Computed values

r²SCAN+rVV10 run on CaCu5-type LaNi5 (P6/mmm, no. 191) finished: total magnetic moment per atom = 0.28 Bohr magnetons per atom
PBE run on MnFePt2 (I-4m2), -1% uniaxial strain along [001] finished: total magnetic moment per atom = 0.14 Bohr magnetons per atom
WC run on CdMnSeTe (R3m, no. 160), ferromagnetic finished: total magnetic moment per atom = 1.25 Bohr magnetons per atom
PBE run on strontium ruthenium niobium oxide Sr2RuNbO6 (P4/mmm, no. 123), under biaxial strain of +0.8% in the (110) plane finished: total magnetic moment per atom = 0.12 Bohr magnetons per atom